r2SCAN predicts that CsO6RbSb2 (space group Fm-3m) has a volume of 13.6 Å³/atom.